{"compound": "amorphous oxide with a metal composition of In:Ga:Zn = 5:1:6", "system": "Zn atom (neighbours O at 1.91, 1.91 and 2.05 Å; nearest metal Zn at 2.87 Å; 1.92 Å from the defect) with the most spin in its sphere at an O vacancy (charge +1; the missing O was bonded to 1 In and 2 Zn; nearest metals Zn at 1.9 Å, Zn at 1.9 Å, In at 2.3 Å, Zn at 2.8 Å and Zn at 3.1 Å)", "method": "DFT-r2SCAN", "remark": "not checked against measurements; a learned potential made the glass; it may ionize in a larger cell; the isotropic part lacks core polarization; this form is never the stable one in HSE06", "isotropic ⁶⁷Zn hyperfine coupling [MHz]": 156, "principal ⁶⁷Zn hyperfine value (smallest in size) [MHz]": 146, "principal ⁶⁷Zn hyperfine value (middle in size) [MHz]": 151, "principal ⁶⁷Zn hyperfine value (largest in size) [MHz]": 171}
{"compound": "N at the Σ5 symmetric tilt grain boundary on the (310) plane with [001] tilt axis in fcc Rh", "system": "one solute atom per 0.91 nm²", "method": "DFT-PBEsol", "remark": "only its sign in r2SCAN was checked against measurements", "Rice-Wang change in the work of separation per solute atom (negative if embrittling) (solute left where the cleavage finds it) [eV]": -1.11}